MoO3, 2D form, in-plane εxx = εyy = +1.2% by HSE06@PBE => computed direct gap Eg,dir 4.372 eV
orthorhombic MnFe2CoNi8 [Pmm2] by PET-OMat-S (machine-learned potential) => volume 11 Å³/atom
AlB2-type ThAl2 by DFT-PBEsol => DOS within ~0.2 eV of EF 0.242 states/eV per atom, mean Fermi velocity ⟨vF⟩ 4.419 10⁵ m/s, polycrystalline shear modulus in the Voigt-Reuss-Hill approximation 62.00 GPa, Young's modulus (Voigt–Reuss–Hill average) 151.8 GPa, c11 192.5 GPa, c12 49.32 GPa
ZnTe [F-43m], +1.5% uniaxial strain along [110] by DFT (r2SCAN) => elastic strain energy 1.346 meV/atom, σ (uniaxial, tension positive) 1.009 GPa
trigonal CdHgZn2Te4 [P3m1] by DFT (LDA) => hole effective mass mh* harmonically averaged over directions 0.102 m_e
Sr2MnCoO6 [P4/mmm], -1% biaxial strain in the (110) plane by DFT-PBE => magnetic moment 0.5 μB/atom
tetragonal BaAl2ZrO6 [P4/mmm] by rigid-ion Morse (force field) (remark: without LO-TO splitting) => highest Γ-point phonon frequency 883 cm⁻¹
tetragonal PtNiGa2 [P4/mmm], -1.2% equibiaxial strain in (001) by DFT-PBEsol => DOS within ~0.2 eV of EF 0.457 states/eV per atom, elastic strain energy 0.384 meV/atom, mean in-plane stress σ∥ (positive = tensile) -0.322 GPa
rhombohedral Zr3PtS8 [R-3m] by HSE06@PBE => computed direct gap Eg,dir 1.635 eV
hexagonal Y2InGaO6 [P-6m2], +2% equibiaxial strain in (0001) by HSE06@PBE => computed direct gap Eg,dir 4.221 eV
trigonal Ru3Co6Cu5 [P3m1], uniaxial [0001] strain of +0.5% by DFT-PBEsol => mean ε_trans -0.115 %
rhombohedral Cd2Hg3S3Se2 [R3m] by DFT-PBEsol => formation enthalpy -0.3 eV/atom
monoclinic Na2AgBi3S6 [C2/m], +1% equibiaxial strain in (001), other strain components zero by hybrid DFT (HSE06) (remark: doubtful: the step to a band edge, which was taken from another method's bands, may not hold here) => computed direct gap Eg,dir 2.027 eV
orthorhombic ordered PbS0.25Se0.75 [Pmm2] by rev-vdW-DF2 => formation enthalpy -0.6 eV/atom
LaYNb2O8 [C2], +3% biaxial strain in the (010) plane by DFT-PBEsol => maximum first-shell O–neighbour separation r_max 1.934 angstrom, out-of-plane strain ε⊥ for the (010) orientation -2.293 %
Fe2O3 [R-3c], +1% uniaxial strain along [1-100] by DFT-PBE => mean ε_trans -0.471 %